We ran PBEsol (partly with r2SCAN force constants) + T-matrix and Boltzmann transport on the point defect H$_\text{i}$ in zinc-blende aluminium phosphide [F$\bar{4}$3m, #216] (q = -1, without phonon-carrier scattering) (remark: the same calculation in r2SCAN missed its lab check on dopants that give free carriers; the defect's scattering is probably a little low; rough, as an atom is too loosely held to be harmonic) and found that its concentration of defects at which the phonon thermal conductivity at 300 K falls by 10% is 4.6e+18 cm^-3 and its concentration of defects at which the phonon thermal conductivity at 300 K falls by 50% is 8.2e+19 cm^-3.
We ran PBEsol on HSE06 geometries on the point defect Cu$_\text{Y}$ in cubic yttrium(III) oxide [Ia$\bar{3}$, #206] (charge +1, spin 1/2, on the Y site with 6 O at a mean 2.28 Å, about C1 symmetry, nucleus: Cu with 4 O at 1.86 to 1.91 Å, part of the defect, 3.23 Å from the atom with the most spin) (remark: transition-metal guests' couplings missed their lab check) and found that its ⁶³Cu isotropic hyperfine constant is 0.72 MHz and its dipolar ⁶³Cu hyperfine coupling A$_{dip}$ (A∥ = A$_{iso}$ + 2A_dip) is 3.77 MHz.
When a Nb$_\text{Hf}$-C$_\text{O}$ pair in monoclinic hafnium dioxide (O site (3 × Hf, 2.04–2.14 Å), q = +3) is calculated with r2SCAN, the net Bader charge of one hafnium atom located 3.1 Å from the centre of the defect is 2.64 e, the net Bader charge of one hafnium atom located 3.2 Å from the centre of the defect is 2.63 e, the net Bader charge of one hafnium atom located 3.3 Å from the centre of the defect is 2.60 e, the net Bader charge of one oxygen atom located 3.4 Å from the centre of the defect is -1.32 e, the net Bader charge of one oxygen atom located 3.8 Å from the centre of the defect is -1.29 e and the net Bader charge of one oxygen atom located 3.9 Å from the centre of the defect is -1.35 e.
When an O atom (bonded to 1 Ga and 2 Zn at 1.84 to 1.92 Å) in amorphous GaZnO_x (Ga/Zn = 1/2) (melt-quench model no. 6, without defects) is calculated with r2SCAN with semicore states (remark: such values missed their lab check; a learned potential made the glass), the ¹⁷O C_Q is 3.81 MHz.
We ran TASK on r2SCAN geometries on Ca-doped InAs (F-43m, 6.25% of In sites substituted, 1.1×10²¹ cm⁻³) (periodic impurity array (q = 0), undoped r2SCAN+rVV10 latt. params., w/o SOC) (remark: not checked against measurements) and found that its Fermi level position below the VBM in a rigid-band model of the undoped host with the same number of holes is 0.292 eV and its density of states at E$_{F}$ with the host bands unperturbed and E$_{F}$ shifted to give the same hole concentration is 6.1e+21 per eV per cm³.
When the aqueous cleavage of the Si-O bond of Si(OH)3-OPO(OH)2 (a cluster model of phosphosilicate glass) by HF2⁻ with NH4⁺ (with 3 extra water molecules treated explicitly, 1 mol L⁻¹ preassembled etchant, via an associative pathway) is calculated with ωB97M-V/C-PCM//B3LYP-D4 (remark: this method missed its lab check), the G(reactant complex) − G(separated reactants) at 25 °C is -20.2 kJ/mol, the G$_{rel}$ of the 1st TS (Si–F formation with 2-fold H transfer, 25 °C, separated reactants as reference) is 15.1 kJ/mol, the free energy of the adduct intermediate relative to the isolated reactants at 25 °C is -27.2 kJ/mol, the free energy of the second transition state (Si–O bond breaking and hydrogen transfer) with respect to the isolated reactants at 25 °C is -12.4 kJ/mol and the Gibbs energy ΔG of the post-reactive complex relative to the reactants at infinite separation (25 °C) is -34.8 kJ/mol.
When B substituting for C, plus added H, near the SiO$_{2}$/4H-SiC(11$\bar{2}$0) interface (depth 2.2 Å in 4H-SiC, interface 1) is calculated with HISS (remark: one site in one model; includes a wider rearrangement of the stack; not checked against measurements), the E$_{bind}$ of H (isolated-atom reference, positive = stable against loss of the atom), same charge +1 with and without the atom is 2.23 eV and the E$_{bind}$ of H (isolated-atom reference, positive = stable against loss of the atom), same charge 0 with and without the atom is 3.16 eV.
We ran r2SCAN on HSE06 geometries on a H$_\text{i}$-Li$_\text{Ga}$ pair in wurtzite gallium(III) nitride (charge +1, spin 1, about Cs symmetry, nucleus: H with 1 N at 1.02 Å, part of the defect, 2.79 Å from the atom with the most spin) and found that its ¹H isotropic hyperfine coupling constant is 0.32 MHz, its T(¹H) (A∥ = A$_{iso}$ + 2T) is 1.15 MHz and its N↑ − N↓ in the atom's Voronoi cell is 0.002 electrons.